According to PBEsol, N2TaW (Pmm2, No. 25) (Pmm2 ordered phase, 17% dissimilar pairs) has a density of 15.78 g cm⁻³, an average nearest-neighbour interatomic distance of 2.191 Å, an a-axis length of 2.866 Å, a unit-cell parameter b of 2.883 Å and a unit cell dimension c of 15.01 Å.